DFT results

With r²SCAN, we obtain for Ge3Se4 (C2/m) a density of states within about 0.2 eV of the Fermi level of 0.345 states/eV per atom.

Calculations on VRh (P4/mmm) (3 GPa) with WC yield a density of states within about 0.2 eV of the Fermi level of 1.085 states/eV per atom and a mean Fermi velocity of 4.402 10⁵ m/s.

With WC, we obtain for Ba2IrO6 (Fm-3m) a density of states within about 0.2 eV of the Fermi level of 0.612 states/eV per atom.

Calculations on AgZrNO (P4/mmm) (at 10 GPa) with optB88-vdW yield a density of states within about 0.2 eV of the Fermi level of 0.225 states/eV per atom and a mean Fermi velocity of 6.388 10⁵ m/s.